Calculated properties

Sr-site-substituted SrTiO₃ in the perovskite structure (6 Ba per 8 f.u.), Cm structure, one quasi-random supercell, no external stress, pseudo-cubic axes a, b, c from shortest to longest by PBEsol (remark: the same calculation in r2SCAN+rVV10 missed its lab check; the cell is polar, so this may be a frozen ferroelectric's response; omits the quantum motion that keeps real SrTiO3 non-polar) → a-axis soft-mode frequency 152 cm⁻¹, polar soft-mode frequency ωSM along b 153 cm⁻¹, c-axis soft-mode frequency 153 cm⁻¹, fraction of the a-axis ionic permittivity due to the soft mode 0.33, relative weight of the soft mode in the phonon part of the permittivity (E ∥ b) 0.21, Δε_soft/ε_ion along c 0.21
anatase-type TiO₂ containing 1 oxygen vacancy and 1 Ti-site Ca for every 8 formula units, lowest-energy arrangement identified, unstressed, Cm, a ≤ b in the ideal anatase setting by PBEsol (remark: the same calculation in r2SCAN+rVV10 missed its lab check; the anatase cell is probably only metastable; the cell is polar, so this may be a frozen ferroelectric's response) → a-axis soft-mode frequency 62 cm⁻¹, polar soft-mode frequency ωSM along b 100 cm⁻¹, c-axis soft-mode frequency 352 cm⁻¹, fraction of the a-axis ionic permittivity due to the soft mode 0.19, relative weight of the soft mode in the phonon part of the permittivity (E ∥ b) 0.18, Δε_soft/ε_ion along c 0.18
Pb-doped, O-deficient anatase TiO₂ (2 Pb_Ti + 2 V_O in 8 f.u.), most stable configuration found, cell and ions fully relaxed, P-1 symmetry, ideal anatase axes (a ≤ b) by PBEsol (remark: the same calculation in r2SCAN+rVV10 missed its lab check; the anatase cell is probably only metastable) → a-axis soft-mode frequency 171 cm⁻¹, polar soft-mode frequency ωSM along b 81 cm⁻¹, c-axis soft-mode frequency 98 cm⁻¹, fraction of the a-axis ionic permittivity due to the soft mode 0.13, relative weight of the soft mode in the phonon part of the permittivity (E ∥ b) 0.18, Δε_soft/ε_ion along c 0.13
rutile TiO2 with 2 Sc for Ti and 1 O vacancy in 8 formula units, lowest arrangement found, (110) film at -2% biaxial strain, space group Imm2, the ideal rutile cell's axes a ≤ b by r²SCAN+rVV10 (remark: this method missed its lab check; for one orientation of the dopants; r2SCAN+rVV10 missed a lab check of how strain shifts anatase's soft mode; undoped rutile TiO2 comes out much too soft) → a-axis soft-mode frequency 275 cm⁻¹, polar soft-mode frequency ωSM along b 275 cm⁻¹, c-axis soft-mode frequency 275 cm⁻¹, fraction of the a-axis ionic permittivity due to the soft mode 0.24, relative weight of the soft mode in the phonon part of the permittivity (E ∥ b) 0.24, Δε_soft/ε_ion along c 0.19
N-substituted SrHfO₃ perovskite (2 N replacing O, 1 O vacancy, 8-f.u. cell), stress-free P1 cell, most stable ordering found, pseudocubic frame with a ≤ b ≤ c by r²SCAN+rVV10 (remark: this method missed its lab check) → a-axis soft-mode frequency 253 cm⁻¹, polar soft-mode frequency ωSM along b 198 cm⁻¹, c-axis soft-mode frequency 251 cm⁻¹, fraction of the a-axis ionic permittivity due to the soft mode 0.14, relative weight of the soft mode in the phonon part of the permittivity (E ∥ b) 0.17, Δε_soft/ε_ion along c 0.10
rutile-phase TiO₂ with 1 substitutional Sn on the Ti sublattice per 8-formula-unit supercell, (110) film at +2% biaxial strain, space group Cm, the ideal rutile cell's axes a ≤ b by r²SCAN+rVV10 (remark: this method missed its lab check; the cell is polar, so this may be a frozen ferroelectric's response; r2SCAN+rVV10 missed a lab check of how strain shifts anatase's soft mode; undoped rutile TiO2 comes out much too soft) → a-axis soft-mode frequency 36 cm⁻¹, polar soft-mode frequency ωSM along b 36 cm⁻¹, c-axis soft-mode frequency 36 cm⁻¹, fraction of the a-axis ionic permittivity due to the soft mode 0.61, relative weight of the soft mode in the phonon part of the permittivity (E ∥ b) 0.61, Δε_soft/ε_ion along c 0.52
rutile modification of TiO₂, (110) film at -1% biaxial strain, space group Cmmm, the ideal rutile cell's axes a ≤ b by LDA (remark: the same calculation in r2SCAN+rVV10 missed its lab check; its symmetry isn't settled; r2SCAN+rVV10 missed a lab check of how strain shifts anatase's soft mode; undoped rutile TiO2 comes out much too soft) → a-axis soft-mode frequency 101 cm⁻¹, polar soft-mode frequency ωSM along b 101 cm⁻¹, c-axis soft-mode frequency 98 cm⁻¹, fraction of the a-axis ionic permittivity due to the soft mode 0.77, relative weight of the soft mode in the phonon part of the permittivity (E ∥ b) 0.77, Δε_soft/ε_ion along c 0.35
8-formula-unit CaTiO₃ perovskite supercell with 2 La substituted for Ca and 2 Ga for Ti, single quasirandom supercell, fully relaxed at zero pressure, Pm phase, pseudocubic lattice parameters a ≤ b ≤ c by r²SCAN+rVV10 (remark: this method missed its lab check; the perovskite cell's tilts and polarity may come from its cation order; the cell is polar, so this may be a frozen ferroelectric's response) → a-axis soft-mode frequency 56 cm⁻¹, polar soft-mode frequency ωSM along b 64 cm⁻¹, c-axis soft-mode frequency 113 cm⁻¹, fraction of the a-axis ionic permittivity due to the soft mode 0.71, relative weight of the soft mode in the phonon part of the permittivity (E ∥ b) 0.86, Δε_soft/ε_ion along c 0.12
(La, Cl) co-doped rutile TiO₂ with 1 La replacing Ti and 1 Cl replacing O in 8 formula units, stress-free orthorhombic cell (Imm2), most stable ordering examined, axes of the rutile prototype with a ≤ b by LDA (remark: the same calculation in r2SCAN+rVV10 missed its lab check; the cell is polar, so this may be a frozen ferroelectric's response; undoped rutile TiO2 comes out much too soft) → a-axis soft-mode frequency 22 cm⁻¹, polar soft-mode frequency ωSM along b 22 cm⁻¹, c-axis soft-mode frequency 212 cm⁻¹, fraction of the a-axis ionic permittivity due to the soft mode 0.17, relative weight of the soft mode in the phonon part of the permittivity (E ∥ b) 0.17, Δε_soft/ε_ion along c 0.25
Ti-site-substituted SrTiO₃ in the perovskite structure (1 Hf per 8 f.u.), stress-free, space group R3, pseudocubic axes a ≤ b ≤ c by r²SCAN+rVV10 (remark: this method missed its lab check; the cell is polar, so this may be a frozen ferroelectric's response; omits the quantum motion that keeps real SrTiO3 non-polar) → a-axis soft-mode frequency 57 cm⁻¹, polar soft-mode frequency ωSM along b 57 cm⁻¹, c-axis soft-mode frequency 57 cm⁻¹, fraction of the a-axis ionic permittivity due to the soft mode 0.11, relative weight of the soft mode in the phonon part of the permittivity (E ∥ b) 0.11, Δε_soft/ε_ion along c 0.11
rutile modification of TiO₂, epitaxial (001) film, 50% of the misfit to MoO₂ accommodated elastically, space group I-4, undistorted rutile axes with a ≤ b by PBEsol (remark: the same calculation in r2SCAN+rVV10 missed its lab check; r2SCAN+rVV10 missed a lab check of how strain shifts anatase's soft mode; undoped rutile TiO2 comes out much too soft) → a-axis soft-mode frequency 113 cm⁻¹, polar soft-mode frequency ωSM along b 113 cm⁻¹, c-axis soft-mode frequency 127 cm⁻¹, fraction of the a-axis ionic permittivity due to the soft mode 0.52, relative weight of the soft mode in the phonon part of the permittivity (E ∥ b) 0.52, Δε_soft/ε_ion along c 0.31
Ruddlesden-Popper-type Sr₅Ti₄O₁₃, (001) film clamped to the lattice of SrVO3, space group Ccce, the ideal Ruddlesden-Popper cell's axes a ≤ b by r²SCAN+rVV10 (remark: this method missed its lab check; r2SCAN+rVV10 missed a lab check of how strain shifts anatase's soft mode) → a-axis soft-mode frequency 136 cm⁻¹, polar soft-mode frequency ωSM along b 136 cm⁻¹, c-axis soft-mode frequency 180 cm⁻¹, fraction of the a-axis ionic permittivity due to the soft mode 0.17, relative weight of the soft mode in the phonon part of the permittivity (E ∥ b) 0.17, Δε_soft/ε_ion along c 0.75
perovskite modification of SrZrO₃, (111) film at 0% biaxial strain, space group Pnma, pseudocubic axes a ≤ b ≤ c by r²SCAN+rVV10 (remark: this method missed its lab check; r2SCAN+rVV10 missed a lab check of how strain shifts anatase's soft mode) → a-axis soft-mode frequency 117 cm⁻¹, polar soft-mode frequency ωSM along b 145 cm⁻¹, c-axis soft-mode frequency 145 cm⁻¹, fraction of the a-axis ionic permittivity due to the soft mode 0.26, relative weight of the soft mode in the phonon part of the permittivity (E ∥ b) 0.16, Δε_soft/ε_ion along c 0.16
rutile TiO₂ with 4 In_Ti and 2 V_O per 8-f.u. cell, lowest arrangement found, stress-free, space group Imma, the ideal rutile cell's axes a ≤ b by r²SCAN+rVV10 (remark: this method missed its lab check; the rutile cell is probably only metastable; undoped rutile TiO2 comes out much too soft) → a-axis soft-mode frequency 150 cm⁻¹, polar soft-mode frequency ωSM along b 150 cm⁻¹, c-axis soft-mode frequency 94 cm⁻¹, fraction of the a-axis ionic permittivity due to the soft mode 0.19, relative weight of the soft mode in the phonon part of the permittivity (E ∥ b) 0.19, Δε_soft/ε_ion along c 0.18
anatase-type TiO₂ containing 1 oxygen vacancy and 2 Ti-site La for every 8 formula units, lowest-energy config. found, stress σ = 0, s.g. P1, ideal anatase axes a ≤ b by r²SCAN+rVV10 (remark: this method missed its lab check; the anatase cell is probably only metastable; the anatase cell is partly reconstructed) → a-axis soft-mode frequency 212 cm⁻¹, polar soft-mode frequency ωSM along b 69 cm⁻¹, c-axis soft-mode frequency 158 cm⁻¹, fraction of the a-axis ionic permittivity due to the soft mode 0.14, relative weight of the soft mode in the phonon part of the permittivity (E ∥ b) 0.13, Δε_soft/ε_ion along c 0.15
Ba-site-substituted BaZrO₃ in the perovskite structure (2 Ca per 8 f.u.), disorder represented by one SQS, zero external stress, Pmm2 space group, a ≤ b ≤ c in pseudocubic notation by PBEsol (remark: the same calculation in r2SCAN+rVV10 missed its lab check; the perovskite cell's tilts and polarity may come from its cation order; the cell is polar, so this may be a frozen ferroelectric's response) → a-axis soft-mode frequency 57 cm⁻¹, polar soft-mode frequency ωSM along b 135 cm⁻¹, c-axis soft-mode frequency 80 cm⁻¹, fraction of the a-axis ionic permittivity due to the soft mode 0.30, relative weight of the soft mode in the phonon part of the permittivity (E ∥ b) 0.22, Δε_soft/ε_ion along c 0.22